First-principles data

Within r2SCAN meta-GGA, the (010) surface plane of monoclinic PbSn5Te6 [C2/m, monoclinic] (20.1 Å film) is found to have an ionisation energy of 4.46 eV.
Within HISS+SOC, the (11-20) surface plane of rhombohedral ordered Ca2NBr0.5I0.5 [R-3m, rhombohedral] (5.6 Å film) is found to have an ionisation energy of 3.66 eV.
Within HISS, the (010) surface plane of monoclinic OsBiSe [P21/c, monoclinic] (16.0 Å film) is found to have an ionisation energy of 4.82 eV.
Within HSE06 hybrid DFT, a substitutional K impurity at the Li site in a sheet of Li2PdI6 (1 in 8) is found to have an ionisation energy of 6.76 eV.
The (100) surface plane of orthorhombic ordered In0.6Ga0.2Al0.2Sb [Imm2, orthorhombic] (6.8 Å film) was studied in r2SCAN meta-GGA, where its ionisation energy equals 4.80 eV.
A neutral I vacancy defect (next to 3 Sr) in a sheet of Sr2CaI6 (45-atom cell) was studied in r2SCAN meta-GGA (remark: doubtful), where its ionisation energy equals 4.11 eV.
A (110) film of Sr2V2O7 (about 12 Å thick (on the ordered crystal's own axes), with Se for the outermost O) was studied in HISS, where its ionisation energy equals 7.30 eV.
The (100) surface of Mg3S2Se [Immm] (9.3 Å film) was studied in r2SCAN meta-GGA, where its ionisation energy equals 5.12 eV.
Within DFT (PBEsol), a (11-20) thin film of Ga4AlN2P3 (about 7 Å thick (on the ordered crystal's own axes), with Sb for the outermost P) is found to have an ionisation energy of 5.08 eV.
The (010) surface plane of monoclinic Ag2HgGeSSe3 [Cm, monoclinic] (16.6 Å film) was studied in DFT (PBEsol), where its ionisation energy equals 5.70 eV.
Within DFT (PBEsol), a freestanding sheet of HfS2 is found to have an ionisation energy of 6.29 eV.
Within r²SCAN+SOC, the (100) surface plane of orthorhombic La2SnSe5 [Pbam, orthorhombic] (4.0 Å film) is found to have an ionisation energy of 6.16 eV.
Within HSE06 hybrid DFT, a freestanding sheet of ordered Zr0.25Ti0.75Se2 is found to have an ionisation energy of 5.57 eV.
Within r2SCAN meta-GGA, the (010) surface of α-OsP4 [P21/c] (18.7 Å film) is found to have an ionisation energy of 5.54 eV.
The (100) surface plane of tetragonal ordered In0.6Al0.4As0.2Sb0.8 [I-4m2, tetragonal] (8.9 Å film) was studied in r²SCAN+D3(BJ)-ATM, where its ionisation energy equals 4.77 eV.
Within r2SCAN meta-GGA, the (100) surface of Hg5S2Se2Te [I-4m2] (8.7 Å film) is found to have an ionisation energy of 5.37 eV.
Within HSE06 hybrid DFT, the (110) surface plane of monoclinic AuSbTe [C2/c, monoclinic] (4.2 Å film) is found to have an ionisation energy of 4.86 eV.
The (010) surface plane of monoclinic MgTl2Cl4 [C2/m, monoclinic] (9.5 Å film) was studied in HISS, where its ionisation energy equals 7.61 eV.
Within HSEsol+SOC, the (100) surface of BiSO3F [P21/m] (9.1 Å film) is found to have an ionisation energy of 7.63 eV.
The (110) surface plane of monoclinic K2Se5 [C2/m, monoclinic] (12.3 Å film) was studied in HSE12s, where its ionisation energy equals 3.96 eV.
Within HSE06 hybrid DFT, the (100) surface of TlAsSe3 [P21] (14.3 Å film) is found to have an ionisation energy of 5.03 eV.
Within mBEEF, the (010) surface plane of monoclinic AcCN2F [P21/m, monoclinic] (6.2 Å film) is found to have an ionisation energy of 5.14 eV.
Within SG4, the (100) surface of Li2SrAsH [Cmcm] (4.2 Å film) is found to have an ionisation energy of 3.36 eV.
The (11-20) surface of Rb2LiIrH6 [P-3m1] (8.9 Å film) was studied in DFT (PBEsol), where its ionisation energy equals 4.17 eV.